DFT results

Q: What does r2SCAN give for an O atom (bonded to 1 In, 1 Ga and 2 Zn; 3.44 Å from the defect) at an O vacancy (charge 0; the missing O was bonded to 3 In and 1 Ga; nearest metals In at 1.8 Å, In at 2.0 Å, In at 2.2 Å, Ga at 2.4 Å and Ga at 3.3 Å) in amorphous-phase InGaZnO₄ (remark: not checked against measurements; a learned potential made the glass; with the core hole its sign may differ)?
A: The initial-state O 1s core-level binding energy shift relative to the O average in the defect-free film is 0.17 eV and the defect-induced initial-state shift in the O 1s binding energy of the same atom is -0.06 eV.

Q: What does r2SCAN+rVV10 give for the reaction MoO2Br2 → MoO2* + Br* + Br* (in which further bonds part too) on clean C54-TiSi₂(001) surface (surface cell area 1.57 nm²) (remark: this method missed its lab check on barriers; a lower path may exist; includes a rearrangement of the surface; its electronic state is in doubt; other bonds change too; the slab has a lower form)?
A: The activation barrier from the adsorbed state is 0.06 eV.

Task: estimate the LAK on r2SCAN geometries result for a Zn atom (bonded to 4 O at 1.91 to 2.10 Å) (the higher in coupling of 2 such) in non-crystalline In–Ga–Zn oxide with [In]:[Ga]:[Zn] = 5:1:6 (sample 3, generated by quenching, no defect introduced) (remark: such values missed their lab check; a learned potential made the glass).
Answer: C_Q (e²qQ/h) of ⁶⁷Zn 26.3 MHz

Task: estimate the r2SCAN on HSE06 geometries result for a complex of the O self-interstitial and H at an interstitial site in hafnium oxide (space group Pca2₁) (charge 0, spin 1/2, about C1 symmetry, nucleus: Hf with 7 O at 2.02 to 2.24 Å, 2.08 Å from the atom with the most spin) (remark: this charge is never the stable one; the electron may be partly the host's own; the isotropic part lacks core polarization).
Answer: ¹⁷⁷Hf Fermi contact hyperfine interaction -21.6 MHz and axial hyperfine constant b of hafnium-177 with A∥ = a + 2b -0.56 MHz

Q: What does PBEsol on r2SCAN geometries give for amorphous W₂N with one added Rh atom (geometry-optimized from the largest cavities, site average) (remark: the same calculation in r2SCAN missed its lab check; a learned potential made the glass; the glass settled further at some sites; single hops understate the barrier to diffusion)?
A: The lowest single-hop migration barrier is 1.77 eV and the saddle-point solution energy of the lowest-barrier hop vs. bulk Rh is 1.48 eV.

Task: estimate the r2SCAN result for O on N's site in Si2N2O (space group Cmc21) (charge +1) (remark: such values missed their lab check).
Answer: initial-state shift in O 1s core-electron binding energy (ΔCEBE) from its perfect-crystal value, for a single atom 0.0 Å from the defect center 3.18 eV, initial-state shift in O 1s core-electron binding energy (ΔCEBE) from its perfect-crystal value, for a single atom 2.6 Å from the defect center 1.03 eV, O 1s binding-energy shift from the defect-free crystal in the initial-state approximation (average of 2 atoms 2.7 Å from the defect center) 0.99 eV, initial-state shift in N 1s core-electron binding energy (ΔCEBE) from its perfect-crystal value, for a single atom 2.7 Å from the defect center 0.91 eV and N 1s binding-energy shift from the defect-free crystal in the initial-state approximation (average of 5 atoms 2.8 Å from the defect center) 0.91 eV

Task: estimate the rev-vdW-DF2 result for the band of the Si-C stretch of CH3 bonded to Si (mixed with the wag of SiH2 bonded to C and Ge; one mode per cell) at the reacting site after the step SiH3CH3(g) → SiH2CH3* + H* (at the two atoms of one dimer (bare Ge and bare Ge)) on otherwise H-covered Si(001)-2×1 (2.4 nm² cell) (remark: the product may have lower forms).
Answer: harmonic vibrational wavenumber ν̃ 690 cm⁻¹

Q: What does HSE06 on r2SCAN+rVV10 geometries give for Hf₀.₅Zr₀.₅O₂:Al (Pca2₁, 6.25% cation-site substitution, 1.56% of O sites vacant for charge balance) (epitaxially strained to the (001) plane of the polar phase at +2% biaxial strain, in its own lowest-energy orientation, single Hf₁₅Zr₁₅Al₂O₆₃ SQS) (remark: not checked against measurements)?
A: The total energy relative to the ferroelectric orthorhombic (Pca2_1) film is -11.9 meV per formula unit.

Task: estimate the r2SCAN+rVV10 result for polar orthorhombic (Pca21) Hf0.5Zr0.5O2 with Ga on 6.25% of the cation sites and compensating vacancies on 1.56% of the O sites ((001) film at 0% biaxial strain, one quasi-random Hf15Zr15Ga2O63 cell, uniform polarization reversal with oxygen crossing the cation planes, through Pbcm).
Answer: average anion displacement relative to the cations 0.745 Å and path-averaged effective charge of an anion -2.02 e

Task: estimate the optB88-vdW//rev-vdW-DF2 result for SiHOCH(CH₂N(CH₃)₂)(CH₃) at the Ni/Si-terminated NiSi(111) surface (remark: the same calculation in rev-vdW-DF2 missed its lab check; the surface itself rearranges).
Answer: formation energy relative to CH₄(g), NH₃(g), H₂O(g), SiH₄(g) and H₂(g) 2.36 eV

Q: What does LAK ΔSCF on r2SCAN geometries give for an In atom (neighbours O at 2.05, 2.19, 2.21, 2.31 and 2.49 Å; H at 1.84 Å; nearest metal In at 2.94 Å; 1.84 Å from the defect) at an O vacancy holding one H (charge -1; as H on metal; the missing O was bonded to 2 In and 2 Zn; nearest metals In at 2.2 Å, In at 2.2 Å, Zn at 2.5 Å, Zn at 2.9 Å and Zn at 3.0 Å) in amorphous In-Ga-Zn oxide (In:Ga:Zn = 2:1:2) (remark: not checked against measurements; a learned potential made the glass; it may ionize in a larger cell; metals trap two of the electrons, and in HSE06 such forms are almost never as stable as charge +1; includes a lasting rearrangement of the glass; without the cell's charged background, about 0.2 eV higher per unit of positive charge)?
A: The core-electron binding energy shift ΔCEBE of In 3d from the In mean in the defect-free film is -0.22 eV.

Q: What does r2SCAN on r2SCAN+rVV10 geometries give for a Hf atom (in C6H19HfN4; bonded to 3 N, and to 2 O of the surface) of the adsorbed product of the step O-Hf(NEtMe)3* + N2H4 → O-Hf(NEtMe)2(NHNH2)* + HNEtMe (earlier: Hf(NEtMe)4 binds at O-H and loses NEtMe as HNEtMe) on low-cristobalite SiO₂ (101) facet terminated by single silanols at 4.9/nm² (coverage 0.61 × 10¹⁴ cm⁻²) (remark: the product may have lower forms)?
A: The ground-state Bader charge of Hf is 2.44 e, the q_Bader(Hf) with the core hole (hole charge included) is 2.49 e and the extra electrons in the adsorbate's Bader volumes with the core hole relative to the ground state (overestimate of charge transfer) is 0.24.